Calculated properties

At the r2SCAN level, In₃Sn (space group I4/mmm) (remark: doubtful: the cell and its end members may not have kept one structure) shows a mixing enthalpy (reference states: In and Sn, both in space group I4/mmm) of 4.064 meV atom⁻¹.
At the PBE level, InSn₃ (space group I4/mmm) (remark: doubtful) shows a mixing enthalpy (reference states: In and Sn, both in space group I4/mmm) of 0.631 meV atom⁻¹.